With r2SCAN + SOC, we obtain for L10 NiPt [P4/mmm, tetragonal] an orbital magnetic moment of nickel with spins along c of 0.052 μB, an orbital magnetic moment of platinum with spins along c of 0.090 μB, a Ni orbital magnetic moment (spin quantization axis along a) of 0.016 μB and a Pt orbital magnetic moment (spin quantization axis along a) of 0.114 μB.

With r2SCAN, we obtain for Ir$_{2}$Ni [Cmcm, orthorhombic] a size of the Ir NMR quadrupolar coupling C$_{Q}$ of 86.6 MHz and a highest NQR transition frequency for Ir of 47.4 MHz.